Simulation summary

Formula, Symmetry, Theory, Remark, Formation energy [eV per atom]
CaRhBi2, "P4/nmm, tetragonal", r2SCAN+D3(BJ)+SOC, doubtful: it includes the strain energy of another functional's geometry, -0.53